ZrSiO4 (I41/amd), vacancy of O next to interstitial H, charge -3, C1 symmetry by r²SCAN => d(H–Si) at the defect 1.769 Å, total spin moment m_spin 0 μB